DFT (PBEsol) run on rock-salt tantalum(IV) carbide(001) surface in Fm3̄m, #225, film 11.1 angstroms in thickness finished: mean NN distance = 2.171 Å, separation of the film's two opposite outermost atomic planes = 9.021 Å, separation of the closest pair of atoms = 2.095 Å
DFT (PBEsol) run on NbSn₂(010) surface in Fddd, #70, film 7.4 angstroms in thickness finished: mean NN distance = 2.811 Å, separation of the film's two opposite outermost atomic planes = 6.008 Å, separation of the closest pair of atoms = 2.743 Å
DFT (PBE) run on InGaAlP₃(010) surface in Imm2, #44, film 8.0 angstroms in thickness finished: mean NN distance = 2.395 Å, separation of the film's two opposite outermost atomic planes = 6.550 Å, separation of the closest pair of atoms = 2.341 Å
DFT (PBE) run on rutile tungsten(IV) oxide(001) surface, film 5.4 angstroms in thickness finished: mean NN distance = 1.918 Å, separation of the film's two opposite outermost atomic planes = 3.931 Å, separation of the closest pair of atoms = 1.898 Å
DFT (PBE) run on MnP-type molybdenum monoarsenide(010) surface, film 10.1 angstroms in thickness finished: mean NN distance = 2.498 Å, separation of the film's two opposite outermost atomic planes = 8.767 Å, separation of the closest pair of atoms = 2.426 Å
DFT (PBE) run on bismuth thioiodide(010) surface in Pnma, #62, film 8.3 angstroms in thickness finished: mean NN distance = 2.707 Å, separation of the film's two opposite outermost atomic planes = 6.874 Å, separation of the closest pair of atoms = 2.541 Å
r2SCAN meta-GGA run on AlN in F-43m, (110) surface, 7.7 Å film finished: mean NN distance = 1.836 Å, separation of the film's two opposite outermost atomic planes = 6.141 Å, separation of the closest pair of atoms = 1.779 Å
DFT (PBEsol) run on Hf3ZrSn4Se16, sheet finished: mean NN distance = 2.673 Å, vertical height h between the lowest and highest atoms = 3.187 Å, a = 13.32 Å, lattice parameter b = 14.81 Å, average distance between Hf and its 6 nearest neighbours = 2.665 Å, average distance between Zr and its 6 nearest neighbours = 2.688 Å
DFT (PBEsol) run on B1 cadmium monoxide(001) surface, film 16.5 angstroms in thickness finished: mean NN distance = 2.339 Å, separation of the film's two opposite outermost atomic planes = 14.07 Å, separation of the closest pair of atoms = 2.328 Å
DFT (PBEsol) run on ZrTi₂(101̄0) surface in P6/mmm, #191, film 4.0 angstroms in thickness finished: mean NN distance = 2.669 Å, separation of the film's two opposite outermost atomic planes = 2.516 Å, separation of the closest pair of atoms = 2.516 Å
PBE+D3(BJ) run on WMoSe₄ in Pm, #6, sheet, 1L nanosheet finished: mean NN distance = 2.534 Å, vertical height h between the lowest and highest atoms = 3.363 Å, a = 3.286 Å, lattice parameter b = 5.692 Å
DFT (PBEsol) run on NaGa₄, (100) film, about 8 Å thick, with aluminum in place of the outermost gallium finished: mean NN distance = 2.699 Å, vertical height h between the lowest and highest atoms = 6.771 Å, nearest-neighbour distance from a substitution site to the rest of the slab = 2.587 Å